Crystal  Case  Method  Remark  ¹⁷O QCC (C_Q) [MHz]
amorphous InGaZnO₄ quenched at 3 K/ps  O atom (bonded to 1 In and 3 Ga at 1.91 to 2.30 Å), pristine, quenched model 7  HSE06 on r²SCAN geometries  such values missed their lab check; a learned potential made the glass  2.79